- Mg3GeO (space group Pm-3m): rev-vdW-DF2 longitudinal wave speed cL in a polycrystal 6.678 km s⁻¹, isotropic aggregate VS 4.086 km s⁻¹, Debye temperature (elastic) 544.9 K
- ScAuPb (space group F-43m): GGA-PBEsol longitudinal wave speed cL in a polycrystal 3.618 km s⁻¹, isotropic aggregate VS 1.892 km s⁻¹, Debye temperature (elastic) 220.8 K
- La2W4SiGe3C2 (space group I4mm): GGA-PBEsol longitudinal wave speed cL in a polycrystal 5.551 km s⁻¹, isotropic aggregate VS 3.223 km s⁻¹, Debye temperature (elastic) 418.4 K
- CoPdPt2Ni4Ge2Si2 (space group I4mm): HSE06 hybrid DFT longitudinal wave speed cL in a polycrystal 5.317 km s⁻¹, isotropic aggregate VS 2.597 km s⁻¹, Debye temperature (elastic) 373.8 K
- CaPdRuSiGe (space group C2221): HSE06 hybrid DFT longitudinal wave speed cL in a polycrystal 5.707 km s⁻¹, isotropic aggregate VS 3.326 km s⁻¹, Debye temperature (elastic) 423.8 K
- L12 Pd3Sn (space group Pm-3m): GGA-PBEsol longitudinal wave speed cL in a polycrystal 4.817 km s⁻¹, isotropic aggregate VS 2.409 km s⁻¹, Debye temperature (elastic) 321.3 K
- HfIrCuAl (space group F-43m): MACE-MPA-0 (machine-learned potential) longitudinal wave speed cL in a polycrystal 4.064 km s⁻¹, isotropic aggregate VS 1.272 km s⁻¹, Debye temperature (elastic) 172.9 K
- In4Te3S (space group Pm): r2SCAN meta-GGA (remark: doubtful: it relaxed to a cell whose proportions differ from the given one's by over 8%) longitudinal wave speed cL in a polycrystal 2.682 km s⁻¹, isotropic aggregate VS 1.625 km s⁻¹, Debye temperature (elastic) 169.0 K
- Na3Li5Te4 (space group P-43m): GGA-PBEsol longitudinal wave speed cL in a polycrystal 3.463 km s⁻¹, isotropic aggregate VS 1.857 km s⁻¹, Debye temperature (elastic) 208.0 K
- HfTiZrNi4Sb4 (space group I-4): GGA-PBEsol longitudinal wave speed cL in a polycrystal 5.101 km s⁻¹, isotropic aggregate VS 2.865 km s⁻¹, Debye temperature (elastic) 355.5 K
- B3PAsSb (space group Cm): GGA-PBEsol longitudinal wave speed cL in a polycrystal 7.606 km s⁻¹, isotropic aggregate VS 4.838 km s⁻¹, Debye temperature (elastic) 654.5 K
- Ca3VO4 (space group P2/c): GGA-PBEsol longitudinal wave speed cL in a polycrystal 7.869 km s⁻¹, isotropic aggregate VS 4.646 km s⁻¹, Debye temperature (elastic) 665.2 K
- LiAgPbSnS2Se2 (space group P1): GGA-PBEsol longitudinal wave speed cL in a polycrystal 2.906 km s⁻¹, isotropic aggregate VS 1.477 km s⁻¹, Debye temperature (elastic) 170.4 K
- Ca3YPt4Cd2 (space group C2): GGA-PBEsol longitudinal wave speed cL in a polycrystal 3.776 km s⁻¹, isotropic aggregate VS 1.878 km s⁻¹, Debye temperature (elastic) 225.4 K
- FeSi (space group Pm-3m), at 9 GPa: PET-OMAD-S (machine-learned potential) longitudinal wave speed cL in a polycrystal 8.219 km s⁻¹, isotropic aggregate VS 4.530 km s⁻¹, Debye temperature (elastic) 701.0 K; vs expt.: FeSi (phase not stated) at ambient pressure: Debye temperature 680 K (from elastic constants, calculated from measured elastic constants)
- MnFe3 (space group Pm-3m): MEAM (force field) longitudinal wave speed cL in a polycrystal 5.396 km s⁻¹, isotropic aggregate VS 2.445 km s⁻¹, Debye temperature (elastic) 359.4 K